{"formula": "4-atom tin nucleus on the clean GaAs(110) surface", "case": "lowest-energy 2D structure, lying flat", "xc": "r2SCAN+rVV10", "remark": "the flat form isn't level", "closest Sn···Sn contact within the cluster [angstrom]": 2.78, "shortest distance to a surface As atom [angstrom]": 2.77, "cluster net charge from Bader analysis [e]": 0.89, "μ_spin(cluster), Hirshfeld [μ_B]": 0.0, "adhesion energy of the cluster to the support, without cluster relaxation energy (positive = attractive) [eV]": 5.91}
{"formula": "2-atom tin nucleus on the clean ZrN(100) surface", "case": "lowest-energy 2D structure, lying flat", "xc": "r2SCAN+rVV10", "closest Sn···Sn contact within the cluster [angstrom]": 3.19, "shortest distance to a surface N atom [angstrom]": 2.24, "cluster net charge from Bader analysis [e]": -0.58, "μ_spin(cluster), Hirshfeld [μ_B]": 0.0, "adhesion energy of the cluster to the support, without cluster relaxation energy (positive = attractive) [eV]": 5.40}